Calculated properties

Task: estimate the r²SCAN+rVV10 result for charge-compensated Y/Gd co-doped polar orthorhombic ZrO₂ (Pca2_1) with Y on 3.12% and Gd on 3.12% of cation sites and vacancies on 1.56% of O sites (fully relaxed at zero stress, one Zr₃₀YGdO₆₃ special quasirandom structure, uniform switching path that exchanges the polar and spacer layers) (remark: not checked against measurements).
Answer: ferroelectric switching barrier 33.0 meV per formula unit, energy of the polarization-reversed state with respect to the starting state, for a fixed dopant arrangement 16.2 meV per formula unit and ½ΔP on switching, c-axis component 47.4 μC/cm2

Q: What does DFT (r2SCAN) give for a Pt-on-Sr substitution in cubic perovskite SrTiO₃ (remark: the spin is unsure; this charge state isn't settled)?
A: The on-site magnetic moment of Pt in the +6 charge state, integrated over the PAW sphere is 0.47 μ_B, the on-site magnetic moment of Pt in the +5 charge state, integrated over the PAW sphere is 0.18 μ_B and the on-site magnetic moment of Pt in the +1 charge state, integrated over the PAW sphere is 0.58 μ_B.

Task: estimate the r²SCAN+rVV10 result for Ba,Ta co-doped antipolar orthorhombic Pbca ZrO₂ with 3.12% Ba and 6.25% Ta on the cation sites (unstressed, disorder represented by a single Zr₂₉Ta₂BaO₆₄ quasirandom cell) (remark: not checked against measurements).
Answer: smallest of the three pseudocubic lattice parameters 5.046 Å, intermediate pseudo-cubic cell parameter 5.100 Å and longest edge of the pseudocubic cell 5.272 Å

Task: estimate the binary-encounter-Bethe (BEB) theory on G0W0 levels//ωB97X-D3(BJ) result for gaseous SCl2 (name: sulfur dichloride) (remark: not checked against measurements).
Answer: σ_ion (total, electron impact, 10 eV) 0.0586 Å², σ_ion (total, electron impact, 12 eV) 0.401 Å², σ_ion (total, electron impact, 15 eV) 1.60 Å², σ_ion (total, electron impact, 20 eV) 4.16 Å², σ_ion (total, electron impact, 30 eV) 7.52 Å² and σ_ion (total, electron impact, 50 eV) 10.1 Å²

Task: estimate the hybrid DFT (HSE06) result for Be on Ga's site next to Zr on Ga's site in β-Ga2O3 in C2/m (charge +1, spin 1/2, on the Ga site with 4 O at a mean 1.84 Å and the Ga site with 6 O at a mean 2.00 Å, about C1 symmetry, nucleus: Zr with 6 O at 2.02 to 2.16 Å, part of the defect, 4.69 Å from the atom with the most spin) (remark: the isotropic part is numerically unsure by about 3 MHz; the isotropic part lacks core polarization).
Answer: ⁹¹Zr Fermi contact term A_iso -0.05 MHz

Q: What does DFT (r2SCAN) give for an extra Nb atom in amorphous TiB2 (relaxed from the largest voids, mean over sites) (remark: not checked against measurements; a learned potential made the glass; the glass settled further at some sites; an estimate, as the glass settled further at some sites)?
A: The solution energy with respect to elemental bulk Nb is -1.09 eV.

Q: What does LAK on r²SCAN geometries give for an O atom (bonded to 2 Ga and 1 Zn; 3.18 Å from the defect) at interstitial H (charge -1; as H on metal; nearest metals Zn at 1.7 Å, Ga at 1.7 Å, Ga at 3.2 Å, Ga at 3.3 Å and Ga at 3.4 Å) in amorphous gallium-zinc oxide (2:1 Ga:Zn) (remark: such values missed their lab check; a learned potential made the glass; usually not the lowest form at this charge; includes a lasting rearrangement of the glass; the sign means little, as η is near 1)?
A: The ¹⁷O quadrupole coupling C_Q (eQV_zz/h) is 5.28 MHz.

Q: What does transition-state theory on HSE06-D3(BJ)//r²SCAN+rVV10 give for the etch step (*Ge)GeHCl2 + HF(g) + H2O(g) → *GeH + GeHCl2F(g) + H2O(g) (HF breaking the last Ge-Ge back bond, with H2O as the proton's relay) on Ge(111), with one H on each top Ge atom (1.25 nm² cell) (remark: r2SCAN+rVV10 missed its lab check on barriers; a lower path may exist)?
A: The log₁₀[k(25 °C)/s⁻¹] for reaction from the adsorbed complex is -25.4, the log₁₀[k(250 °C)/s⁻¹] for reaction from the adsorbed complex is -9.7 and the log₁₀[k(600 °C)/s⁻¹] for reaction from the adsorbed complex is -1.5.

Q: What does HSE06 on r²SCAN geometries give for an O atom (of a hydroxyl; neighbours Ga at 1.89 Å (which has 4 O), Ga at 1.89 Å (4 O); H at 0.973 Å; 0.97 Å from the defect) at interstitial H (charge +1; as a hydroxyl; nearest metals Ga at 2.4 Å, Ga at 2.4 Å, Ga at 2.8 Å, Ga at 3.0 Å and Ga at 3.1 Å) in amorphous Ga-Zn oxide (Ga:Zn = 5:1) (remark: such values missed their lab check; a learned potential made the glass)?
A: The ¹⁷O quadrupole coupling C_Q (eQV_zz/h) is 8.09 MHz and the asymmetry η_Q of the quadrupole coupling tensor is 0.56.

Q: What does r²SCAN+rVV10//rev-vdW-DF2 give for Al(CH3CH(CH2)CH3)I2 adsorbed on Al/Cu-terminated θ-CuAl2(101) (remark: the same calculation in rev-vdW-DF2 missed its lab check; some starts fell apart, so it may be short-lived)?
A: The adsorption energy (negative values indicate binding) is -2.17 eV and the formation energy ΔE_f with respect to solid aluminum and gaseous CH₄, HI and H₂ is -1.33 eV.

Task: estimate the harmonic transition-state theory on RPBE//rev-vdW-DF2 result for the reaction Ir(cod)(Cp)* + O* → Ir(Cp)* + cyclo[CH(O)CH2CH2CHCHCH2CH2CH]* on Ir(211) (cod: 1,5-cyclooctadiene) (remark: the saddle is only one stage's, and another may be higher; the barrier may be far too high, as the path may not begin at the reactant's lowest pose; DFT didn't follow the whole path).
Answer: log10(k_rev/s⁻¹) at 300 °C, per site at unit coverages -25.8

Q: What does PBEsol ΔSCF on r²SCAN+rVV10 geometries give for a Cl atom (bonded to Si; Cl-Si 2.20 Å) of intact adsorbed Si2Cl6 on clean p(2×2)-reconstructed Si₀.₅Ge₀.₅(100) surface with asymmetric dimers (coverage = 0.82/nm2) (remark: not checked against measurements; one random arrangement of the alloy; at best metastable, as a reacted form is lower)?
A: The Cl 2p3/2 binding energy shift relative to Cl bonded to Si in gas-phase Si₂Cl₆ is -3.27 eV.